Calculated properties

a-HfO₂ sandwiched between two W(110) electrodes, interface-1 by DFT (r2SCAN) (remark: one small model of the interface; the same calculation in HSE06 failed its lab check on electron barriers) -> hole injection barrier from the electrode Fermi level into the oxide valence band 3.22 eV
stack of monoclinic HfO2(010) between TiN(001) electrodes with 7.5 more O per nm², interface-1 by DFT (r2SCAN) (remark: one small model of the interface; the same calculation in HSE06 failed its lab check on electron barriers) -> hole injection barrier from the electrode Fermi level into the oxide valence band 2.65 eV
a-Al₂O₃ sandwiched between two W(110) electrodes, interface-2 by LAK (remark: one small model of the interface; the same calculation in HSE06 failed its lab check on electron barriers) -> hole injection barrier from the electrode Fermi level into the oxide valence band 3.31 eV